DFT results

Formula  Space group  System  experiment  Functional  Remark  Result
L12 VIr3  -  substitutional W impurity at the Ir site, 1 out of 24  -  PBEsol+DMFT  -  largest persistent d-electron local moment in the paramagnet 0.153 μB; largest instantaneous d-electron local moment 1.819 μB
L12 Fe3Ge  -  substitutional Cd impurity at the Fe site, 1 out of 24  -  DFT-PBEsol  -  lattice parameter a 3.608 angstrom; average bond length at the dopant site (12 nearest neighbors) 2.641 angstrom; volume change per atom 2.006 %
Ba4MnNi3As4N2  P1, triclinic  -  -  MACE-MPA-0 (machine-learned potential)  -  Debye temperature Θ_D from the average sound velocity 229.5 K
V2WMoTe8  P3m1, trigonal  neutral Te vacancy (site 7 of 8), calculated in a cell of 48 atoms  -  DFT-r2SCAN  doubtful: the moment doesn't fit the electron count, so bands are partly filled on this k-mesh  net magnetic moment of the simulation cell (spin only) 5.778 μB; maximum atom-resolved spin moment 1.754 μB
Ca2BN2F  Pnma  (001) surface, 14.9 Å film  -  PET-MAD-S 1.6 (machine-learned potential)  -  specific surface energy 0.9 J m⁻²
L12 FePd3  -  substitutional Y impurity at the Pd site, 1 out of 24  -  AM05  doubtful: it includes the strain energy of another functional's geometry  substitution energy E_sub -0.9 eV
Y3PTe2(10-10) slab  P-3m1, trigonal  10.7 Å thick film  -  DFT-r2SCAN  -  electron work function 3.5 eV
wolframite-type NiWO4(010) slab  -  5.6 Å thick film  -  DFT-PBEsol  not the ground state  maximum atom-resolved spin moment 1.534 μB
NiAs-type AlP  -  -  AlP (F-43m): band gap = 2.45 eV (300 K)  rVV10  -  theoretical E_g 0.0 eV
NbB2  P-3m1, trigonal  substitutional W impurity at the Nb site, 1 out of 18  -  GAM  -  density of states within about 0.4 eV of the Fermi energy 0.321 states/eV per atom
Ru2RhCo2Al5  Pm, monoclinic  -  -  revTPSS  -  density of states within about 0.4 eV of the Fermi energy 0.468 states/eV per atom
Mn3N2  P4/mmm, tetragonal  substitutional Ge impurity at the Mn site (5-fold site), 1 out of 24  -  r2SCAN+rVV10  -  density of states within about 0.4 eV of the Fermi energy 0.332 states/eV per atom; spin polarization ratio near the Fermi energy -3.00 %; net magnetic moment of the simulation cell (spin only) 3.068 μB; maximum atom-resolved spin moment 3.750 μB
BiSbSe4  P-1, triclinic  -  -  MS-PBEl  -  harmonic mean of the directional hole effective masses 0.344 mₑ
CuAlSSe(010) slab  Cc, monoclinic  3.8 Å thick film  -  HISS  -  theoretical smallest valence-to-conduction band gap at the same k-point 4.200 eV
Ti3MoC4(11-20) slab  R-3m, rhombohedral  6.1 Å thick film  -  HSEsol  doubtful: it includes the strain energy of another functional's geometry  specific surface energy 3.8 J m⁻²
TiPtCu4  F-43m  Ta substituting for Ti, 1 in 4  -  DFT (LDA)  -  density of states within about 0.4 eV of the Fermi energy 0.484 states/eV per atom
Ni6AuAg3In2  P3m1  neutral Ni vacancy (next to 2 Ag, 1 Au, 3 In and 4 Ni), 36-atom cell, from the pure elements  -  DFT-r2SCAN  -  formation enthalpy 0.6 eV
Rb4OBr2(100) slab  I4/mmm, tetragonal  8.1 Å thick film  -  DFT-HSE06  -  theoretical E_g 1.5 eV
Ga4N3As  Pm, monoclinic  substitutional Si impurity at the As site, 1 out of 4  -  DFT (LDA)  doubtful: it includes the strain energy of another functional's geometry  substitution energy E_sub 0.5 eV
GaAlN2(010) slab  Pna21, orthorhombic  9.4 Å thick film  -  PET-OMAD-S (machine-learned potential)  -  specific surface energy 2.1 J m⁻²
La4CoSb2  Cmmm, orthorhombic  -  -  SevenNet-0 (machine-learned potential)  doubtful: it relaxed to a cell whose proportions differ from the given one's by over 8%  incompressibility 59 GPa
CaF2-type PtAl2  -  substitutional Cr impurity at the Al site, 1 out of 16  -  DFT-PBEsol  -  substitution energy E_sub 2.0 eV
Ag2Cu4BiAsSe8  Amm2, orthorhombic  -  -  DFT-HSE06  -  volume 24 A^3/atom
LaPtAs  I41md, tetragonal  -  -  DFT-PBEsol  -  incompressibility 118 GPa
LaPdAuIn  R3m  (11-20) surface, 7.1 Å film  -  DFT-r2SCAN  -  density of states within about 0.2 eV of the Fermi energy 0.554 states/eV per atom
Cd3Hg2S2Te3  R3m, rhombohedral  -  -  PET-OMat-S (machine-learned potential)  -  volume 32 A^3/atom
Zn2Hg2SeTe2S  P1, triclinic  -  -  Stillinger-Weber (force field)  -  incompressibility 61 GPa
SnPtS2Te2  Pm  -  -  MACE-MPA-0+D3(BJ) (machine-learned potential)  -  enthalpy of formation -0.3 eV per atom
Ba2SrMg  P4/mmm, tetragonal  -  -  DFT-HSE06  -  theoretical E_g 0.0 eV
Hg2Zn2S3Se  Cm  -  -  vdW-DF-cx  -  volume 24 A^3/atom
Hf3Si2  P4/mbm, tetragonal  substitutional Pd impurity at the Si site, 4.17% Pd substitution  -  DFT-r2SCAN  -  density of states within about 0.4 eV of the Fermi energy 0.628 states/eV per atom
WMoSiGe3(010) slab  Cm, monoclinic  9.8 Å thick film  -  vdW-DF3-opt2  -  density of states within about 0.2 eV of the Fermi energy 0.560 states/eV per atom